First-principles data

| Crystal | Symmetry | System | Theory | Remark | Result |
|---|---|---|---|---|---|
| HfO2 (hafnium(IV) oxide) | Pca2_1, #29 | diffusion of interstitial Pd, path: the lowest for long-range travel along one line, charge +2 | r²SCAN | a rival form or path lies close; not checked against measurements | migration volume (positive if pressure raises the barrier) 5.6 Å³; slope of the migration barrier with tensile biaxial strain in the (001) plane -64 meV/%; slope of the migration barrier with tensile strain under uniaxial stress along [100] -33 meV/% |
| O vacancy with added H and F near the interface of amorphous HfO2 on amorphous InGa3Zn2O8 | - | 0.7 Å into the amorphous InGa3Zn2O8 from interface 1 | r²SCAN | one site in one model; one charge is only metastable; the glass itself may hold the carrier; the passivant doesn't stay bonded at the defect; the same calculation in HSE06 missed its lab check | transition level above valence band of amorphous InGa3Zn2O8 (+2/0) 2.21 eV |
| TaSi2 (tantalum disilicide) | P6_222, #180 | Pt interstitial defect | RPBE on r2SCAN geometries | not checked against measurements | solution energy (against bulk Pt) 2.53 eV |
| clean Mo(110) | - | reaction Mo(PhEt)2 → Mo(PhEt)* + PhEt* (Mo(PhEt)2 = bis(ethylbenzene)molybdenum) at a full inhibitor layer of aniline (bound by aniline → C6H6N* + ½ H2; 2.6 per nm²), 1.54 nm² cell | r2SCAN+rVV10 | not checked against measurements; from a constrained structure, not a true saddle; its electronic state is in doubt; the inhibitors move aside, over an unknown barrier | activation barrier (from the adsorbed state) 6.56 eV |
| HF adsorbed on the clean NiSi(010) surface, indexed in the Pnma setting with b shortest | - | coverage 0.89 per nm², reacted: split into F (on Si) and H (on Si), 1 F-H bond opened | r2SCAN+rVV10 | not checked against measurements; the thin slab distorts; the surface is metastable, as it has a lower form; other products may be lower | reactive adsorption energy from the gas (negative if exothermic) -2.55 eV |
| clean Ir(111) | - | O atom (in CO; bonded to C; one of 2 alike) of reacted W(CO)6 (split into C4O4W (on Ir) and 2 × CO (on Ir)), coverage 0.98 per nm² | r2SCAN+rVV10 | other products may be lower | bond length O-C 1.15 Å; height above the adsorbate-free surface's top heavy atom 3.2 Å |
| N_O in a-InGaZnO4 (cooling rate 3 K/ps) | - | at an O site originally bonded to Ga at 1.85 Å, Zn at 1.97 Å, Zn at 2.14 Å, In at 2.21 Å | HSE06 | a learned potential made the glass; not checked against measurements, and a related check on crystals missed; one site in one model | reaction energy of filling the O vacancy (negative if favourable) (from ½N2, charge 0 when empty and -1 when filled, Fermi level at the conduction band minimum) -0.15 eV; reaction energy of filling the O vacancy (negative if favourable) (from ½N2, charge +2 when empty and -1 when filled, Fermi level at the conduction band minimum) -0.30 eV |
| the gas-phase dissociation FeH2(CO)2⁺ (rearranged) → FeH(CO)2⁺ + H | - | - | ωB97M-V//ωB97X-D3(BJ) | not checked against measurements; a ground state's spin is unsure; a structure keeps a stray imaginary mode | dissociation energy at 0 K 3.24 eV |
| IrO2 (iridium(IV) oxide) | P4_2/mnm, #136 | (100) top surface, current in that plane and perpendicular to [001], single crystal with fully diffuse surfaces | r2SCAN + a Boltzmann size-effect model | not checked against measurements; its bulk resistivity comes from a calculation that missed its lab check | thin-film resistivity at 295 K (5 nm thick) 18.5 μΩ cm; thin-film resistivity at 295 K (10 nm thick) 13.3 μΩ cm; thin-film resistivity at 295 K (20 nm thick) 10.3 μΩ cm |
| 4H-SiC | P63mc | vanadium (V, which isn't a vacancy) on Si's site, on the 2a site with 4 C neighbours at a mean 1.88 Å | r2SCAN with HSE06 band edges | less sure for a partly filled d or f shell; the host's gap may be too narrow; this method missed its lab check | transition level above valence band (+1/0) 1.47 eV; transition level below conduction band (+1/0) 1.66 eV; transition level above valence band (0/-1) 2.22 eV; transition level below conduction band (0/-1) 0.92 eV |
| amorphous InGaZnO_x (In/Ga/Zn molar ratio 3/1/1) | - | O atom (neighbours Ga at 1.87 Å (which has 4 O), Zn at 1.99 Å (4 O), In at 2.14 Å (6 O), In at 2.54 Å (6 O)), defect-free, quenched sample 3, 1 eV broadening, energy scale calibrated to ZnO's measured peak | r2SCAN with half a core hole | such values missed their lab check; a learned potential made the glass | onset of the O K-edge absorption (where the cross-section reaches 0.25 Mb) 532.01 eV; centroid of the O K-edge absorption (over 528 to 548 eV) 538.89 eV; peak energy of the O K-edge absorption (1st of 4 peaks) 534.1 eV; peak energy of the O K-edge absorption (2nd of 4 peaks) 536.9 eV; peak energy of the O K-edge absorption (3rd of 4 peaks) 538.6 eV; peak energy of the O K-edge absorption (4th of 4 peaks) 542.5 eV |
| aqueous [Ni(C2O4)(H2O)4] | - | octahedral, triplet, ligand bound by 2 carboxyl O; ligand, in any protonation state: oxalate | B3LYP-D4/C-PCM with no outer waters | - | O-H bond length of the most positive H 0.971 Å; zero-point energy 327.1 kJ/mol; coordination number of Ni 6 |
| a-In-Zn-O (cation ratio In:Zn = 1:5) | - | Zn atom (neighbours O at 1.92, 1.93, 1.96 and 1.97 Å; nearest metal Zn at 2.79 Å; 3.03 Å from the defect) at interstitial H (charge 0; as H on metal; nearest metals Zn at 1.7 Å, Zn at 1.8 Å, Zn at 2.1 Å, Zn at 3.0 Å and Zn at 3.1 Å) | LAK on r2SCAN geometries | a learned potential made the glass; the structure isn't a minimum in HSE06; the isotropic part lacks core polarization; this form is never the stable one in HSE06 | isotropic ⁶⁷Zn hyperfine coupling -9.8 MHz; principal ⁶⁷Zn hyperfine value (smallest in size) -6.9 MHz; principal ⁶⁷Zn hyperfine value (middle in size) -10.7 MHz; principal ⁶⁷Zn hyperfine value (largest in size) -11.7 MHz |
| amorphous WO3 with 4.1 OH per nm² (a model of tungsten's native oxide) | - | MoO2Cl2 adsorbed, 1.46 nm² cell | rev-vdW-DF2//r2SCAN+rVV10 | not checked against measurements; one patch of a glass that a learned potential made | molecular adsorption energy (negative if bound) -0.54 eV |
| HfZrO4 (hafnium zirconate) | Pc, #7 | diffusion of interstitial Al, an ordered alloy, path: the lowest for long-range travel along one line, charge +3 | r²SCAN | a rival form or path lies close; not checked against measurements | migration barrier at a hydrostatic volume change of -1.5% 2.315 eV; migration barrier at a hydrostatic volume change of +1.5% 2.440 eV; migration barrier at -2% biaxial strain in the (001) plane 2.168 eV; migration barrier at +2% biaxial strain in the (001) plane 2.647 eV; migration barrier at -1% strain under uniaxial stress along [100] 2.339 eV; migration barrier at +1% strain under uniaxial stress along [100] 2.432 eV |
| amorphous HfO2/amorphous In3GaZn2O8 heterostructure | - | model's 19 Hf atoms bonded to six O in the amorphous HfO2 in a stack | PBEsol on HSE06 geometries | atoms' shifts narrowly missed their lab check; one small model of the interface; the frozen core made Hf's shifts 21% too large in test molecules | mean initial-state Hf 4f binding-energy shift (relative to the mean line inside the amorphous HfO2) -0.05 eV; lowest initial-state Hf 4f binding-energy shift (relative to the mean line inside the amorphous HfO2) -0.46 eV; highest initial-state Hf 4f binding-energy shift (relative to the mean line inside the amorphous HfO2) 0.47 eV |
| amorphous SiO2 with 4.1 OH per nm² | - | reaction [CHO2]* + Ru(EtCp)2 → EtCp* + [CHO2]Ru(EtCp) (Ru(EtCp)2 = bis(ethylcyclopentadienyl)ruthenium) at a full inhibitor layer of HCOOH (bound by HCOOH + OH* → CHO2* + H2O; 4.1 per nm²), less one molecule per cell,, 1.45 nm² cell, gas at 10 Pa | transition-state theory on HSE06-D3(BJ)//r2SCAN+rVV10 | not checked against measurements; from a constrained structure, not a true saddle; one patch of a glass that a learned potential made; the constraint may raise the top; the separated products may be too high; the slab has a lower form; with estimated vibrations | log10 of the net rate per site in s⁻¹, ignoring competing reactions (150 °C) -38.8; log10 of the net rate per site in s⁻¹, ignoring competing reactions (250 °C) -32.0; log10 of the net rate per site in s⁻¹, ignoring competing reactions (350 °C) -27.4 |
| LaF3(0001) facet | - | reaction LaCl2* + F* → La vacancy + LaFCl2(g) at a top La atom (originally bonded to 9 F), 1.33 nm² cell | HSE06-D3(BJ)//r2SCAN+rVV10 | not checked against measurements | desorption energy of the etch product 6.38 eV |
| otherwise Cl-passivated Si(001)-(2 × 1) surface | - | reaction BCl3(g) → BCl2* + Cl* (dissociative adsorption) at the two atoms of one dimer (bare Si and bare Si), 2.36 nm² cell | r2SCAN+rVV10 | - | zero-point correction to the activation barrier (from the adsorbed state) -0.02 eV; zero-point correction to the transition-state energy (relative to the separated reactants) -0.01 eV; zero-point correction to the adsorption energy before reaction 0.01 eV; zero-point correction to the reaction energy (from the separated reactants to the product) 0.04 eV |
| acid dissociation [Ga(C2H6O7P2)(H2O)4]⁺ ⇌ [Ga(C2H6O7P2)(OH)(H2O)3] + H⁺ in water | - | ligand, in any protonation state: 1-hydroxyethane-1,1-diphosphonate | LC-ωPBE-D3(BJ)/SMD//B3LYP-D4 with no outer waters and a literature proton hydration energy | the same calculation in ωB97M-V/SMD missed its lab check; the method's mean absolute error on like measurements is 4.1 log units | pKa at 25 °C 3.2 |
| gaseous MoOCl(OH)⁺ | - | doublet, cation of: chloro(hydroxo)oxomolybdenum | ωB97X-D3(BJ) | - | Hirshfeld charge on the Mo atom 1.13 e; Hirshfeld charge on the lone O on the central Mo -0.17 e; Hirshfeld charge on the Cl atom 0.03 e; Hirshfeld charge on the hydroxo ligand 0.02 e; Hirshfeld spin population on the Mo atom 0.93; Hirshfeld spin population on the lone O on the central Mo -0.01 |
| amorphous InGaZnO_x (In/Ga/Zn molar ratio 1/3/2) | - | O atom (bonded to 1 In and 2 Ga; 2.78 Å from the defect) at an O vacancy holding one H (charge -1; as H on metal; the missing O was bonded to 1 In, 1 Ga and 2 Zn; nearest metals Ga at 1.5 Å, Zn at 1.9 Å, Zn at 2.6 Å, In at 2.7 Å and Ga at 3.6 Å) | LAK on r2SCAN geometries | such values missed their lab check; a learned potential made the glass; it may ionize in a larger cell; metals trap two of the electrons, and in HSE06 such forms are almost never as stable as charge +1 | quadrupole coupling C_Q of ¹⁷O 5.28 MHz |
| the gas-phase reaction Si(CH3)3(OCH(CH2N(CH3)2)(CH3)) → Si(CH3)3(OCH(CH2NCH3)(CH3)) + CH3 | - | - | a collision-limit estimate on r2SCAN-D4//PBE0-D3(BJ) with Lindemann falloff | not checked against measurements | log10 of an upper bound on the rate constant in s⁻¹ (300 °C, in 100 Pa of N2) -6.1 |
| breakdown of CH3C(CH2)(CH3)N already adsorbed on tungsten (110) into CH3C(CH3)N* and CH2* | - | - | optB88-vdW//rev-vdW-DF2 | not checked against measurements | reaction energy (each species adsorbed separately) -0.34 eV |